Zr3ScIn2Al2 (space group I4mm) by r2SCAN -> formation energy per atom -0.47 eV/atom
Cd2 Mg2 Se3 Te1 (space group Pm, #6) by PET-OMat-S (machine-learned potential) -> formation energy per atom -0.87 eV/atom
Hf1 O4 V1 (space group I4$_1$md, #109) by PBEsol -> formation energy per atom -2.90 eV/atom
Nb1 Pd1 (space group Pmma, #51) by PBEsol -> formation energy per atom -0.31 eV/atom
CdHgZn2Te3Se (space group Cm) by r2SCAN -> formation energy per atom -0.49 eV/atom
ordered ScTe$_{0.5}$S$_{0.5}$ (space group P6$_3$/mmc, #194) by HSE06 -> formation energy per atom -1.73 eV/atom
Ag2 Pb1 S2 Te2 Zn1 (space group Fmm2, #42) by r2SCAN -> formation energy per atom -0.29 eV/atom
Au1 Mg3 Zn2 (space group Amm2, #38) by PBEsol+D3(BJ) -> formation energy per atom -0.26 eV/atom
CaSn2Se3 (space group P-3m1) by MACE-MPA-0 (machine-learned potential) -> formation energy per atom -0.93 eV/atom
Cu4 La4 O4 S1 Se3 (space group P4mm, #99) by PBEsol -> formation energy per atom -2.06 eV/atom
Al1 Ti1 W1 (space group I4mm, #107) by HSE06 (remark: doubtful: it includes the strain energy of another functional's geometry) -> formation energy per atom -0.14 eV/atom
Cd1 S5 Sr4 (space group I4/mmm, #139) by SevenNet-l3i5+D3(BJ) (machine-learned potential) -> formation energy per atom -1.95 eV/atom
AgCuAl2S2Te2 (space group C2) by PBEsol -> formation energy per atom -0.49 eV/atom
ordered PbSe$_{0.8}$Te$_{0.2}$ (space group R$\bar{3}$m, #166) by PET-MAD-S 1.6 (machine-learned potential) -> formation energy per atom -0.65 eV/atom
C1 N2 Nb1 V2 (space group Amm2, #38) by optB86b-vdW (remark: doubtful: it includes the strain energy of another functional's geometry) -> formation energy per atom -0.96 eV/atom
V4GeSiN2 (space group P-6m2) by r2SCAN -> formation energy per atom -0.81 eV/atom